With r2SCAN, we obtain for Ag5ZnGa4 (C2/m) a number of 4p electrons per gallium atom in filled states of 2.4 and a centroid of the occupied Ga 4p PDOS (EF = 0) of -3.65 eV.
With r2SCAN, we obtain for Sr3Ga8 (Immm) a number of 4s electrons per gallium atom in filled states of 1.1, a centroid of the occupied Ga 4s PDOS (EF = 0) of -6.45 eV, a number of 4p electrons per gallium atom in filled states of 2.4 and a centroid of the occupied Ga 4p PDOS (EF = 0) of -2.66 eV.
With r2SCAN, we obtain for Ba2In7Sn (P-4m2) a number of 5s electrons per tin atom in filled states of 1.5, a centroid of the occupied Sn 5s PDOS (EF = 0) of -7.20 eV, a number of 5p electrons per tin atom in filled states of 2.7 and a centroid of the occupied Sn 5p PDOS (EF = 0) of -2.98 eV.
With r2SCAN, we obtain for Y4Ir3Ga (Pmm2) a number of 4p electrons per gallium atom in filled states of 2.3 and a centroid of the occupied Ga 4p PDOS (EF = 0) of -2.39 eV.
With r2SCAN, we obtain for Ag3Zn2In2 (P-1) a number of 4d electrons per silver atom in filled states of 9.8, a centroid of the occupied Ag 4d PDOS (EF = 0) of -5.21 eV, a number of 3d electrons per zinc atom in filled states of 10, a centroid of the occupied Zn 3d PDOS (EF = 0) of -7.83 eV, a number of 5s electrons per indium atom in filled states of 1.5 and a centroid of the occupied In 5s PDOS (EF = 0) of -5.76 eV.
Calculations on C14H10S5 (P-1) with r2SCAN+rVV10 yield a number of 2p electrons per carbon atom in filled states of 3.1, a number of 1s electrons per hydrogen atom in filled states of 0.6, a barycentre of the filled part of the H 1s band referenced to the valence band edge Ev of -6.16 eV, a number of 3p electrons per sulfur atom in filled states of 4.0 and a barycentre of the filled part of the S 3p band referenced to the valence band edge Ev of -4.32 eV.
With r2SCAN, we obtain for AcFeN2 (P3121) a number of 3d electrons per iron atom in filled states of 6.1, a barycentre of the filled part of the Fe 3d band referenced to the valence band edge Ev of -3.31 eV, a number of 6d electrons per actinium atom in filled states of 1.4, a barycentre of the filled part of the Ac 6d band referenced to the valence band edge Ev of -2.77 eV, a number of 5f electrons per actinium atom in filled states of 0.4 and a barycentre of the filled part of the Ac 5f band referenced to the valence band edge Ev of -2.34 eV.
With r2SCAN, we obtain for Zr5TaRh6 (C2/m) a number of 4d electrons per zirconium atom in filled states of 2.9, a centroid of the occupied Zr 4d PDOS (EF = 0) of -2.63 eV, a number of 5d electrons per tantalum atom in filled states of 3.8, a centroid of the occupied Ta 5d PDOS (EF = 0) of -3.48 eV, a number of 4d electrons per rhodium atom in filled states of 8.3 and a centroid of the occupied Rh 4d PDOS (EF = 0) of -3.21 eV.
Calculations on MgAl2O4 (R3m) with r2SCAN yield a number of 3p electrons per aluminum atom in filled states of 0.7, a barycentre of the filled part of the Al 3p band referenced to the valence band edge Ev of -3.76 eV, a number of 2p electrons per oxygen atom in filled states of 5.3 and a barycentre of the filled part of the O 2p band referenced to the valence band edge Ev of -2.60 eV.
Calculations on ZnPuF5 (C2/c) with r2SCAN+U yield a number of 3d electrons per zinc atom in filled states of 10, a barycentre of the filled part of the Zn 3d band referenced to the valence band edge Ev of -5.58 eV, a number of 6d electrons per plutonium atom in filled states of 0.9, a barycentre of the filled part of the Pu 6d band referenced to the valence band edge Ev of -5.83 eV, a number of 5f electrons per plutonium atom in filled states of 5.2 and a barycentre of the filled part of the Pu 5f band referenced to the valence band edge Ev of -0.39 eV.
Calculations on Pd9CuSb2 (P4/mmm) with r2SCAN yield a number of 5p electrons per antimony atom in filled states of 3.0 and a centroid of the occupied Sb 5p PDOS (EF = 0) of -4.85 eV.
With r2SCAN, we obtain for EuGaGe (P63/mmc) a number of 5d electrons per europium atom in filled states of 1.7, a centroid of the occupied Eu 5d PDOS (EF = 0) of -3.04 eV, a number of 4f electrons per europium atom in filled states of 6.8, a centroid of the occupied Eu 4f PDOS (EF = 0) of -0.41 eV, a number of 4s electrons per gallium atom in filled states of 1.0 and a centroid of the occupied Ga 4s PDOS (EF = 0) of -7.01 eV.
With r2SCAN, we obtain for UNi2Ge2 (I4/mmm) a number of 4s electrons per germanium atom in filled states of 1.3, a centroid of the occupied Ge 4s PDOS (EF = 0) of -9.41 eV, a number of 4p electrons per germanium atom in filled states of 2.9 and a centroid of the occupied Ge 4p PDOS (EF = 0) of -3.60 eV.
With r2SCAN+rVV10, we obtain for Tl2YInI6 (R3) a number of 6s electrons per thallium atom in filled states of 2.0, a barycentre of the filled part of the Tl 6s band referenced to the valence band edge Ev of -4.48 eV, a number of 6p electrons per thallium atom in filled states of 0.9, a number of 4d electrons per yttrium atom in filled states of 1.8, a number of 5s electrons per indium atom in filled states of 1.9 and a barycentre of the filled part of the In 5s band referenced to the valence band edge Ev of -2.71 eV.
With r2SCAN+rVV10, we obtain for MnSn3Se4 (Cmmm) a number of 3d electrons per manganese atom in filled states of 5.3, a centroid of the occupied Mn 3d PDOS (EF = 0) of -4.24 eV, a number of 5s electrons per tin atom in filled states of 1.9, a centroid of the occupied Sn 5s PDOS (EF = 0) of -6.63 eV, a number of 5p electrons per tin atom in filled states of 1.7 and a number of 4p electrons per selenium atom in filled states of 4.6.
Calculations on ZrCr2 (Cmcm) with r2SCAN yield a number of 4d electrons per zirconium atom in filled states of 3.1, a centroid of the occupied Zr 4d PDOS (EF = 0) of -1.60 eV, a number of 3d electrons per chromium atom in filled states of 5.0 and a centroid of the occupied Cr 3d PDOS (EF = 0) of -1.80 eV.